We ran r²SCAN on AgBPbO4 in I-4, no. 82 and found that its DOS within ~0.2 eV of EF is 0.257 states/eV per atom.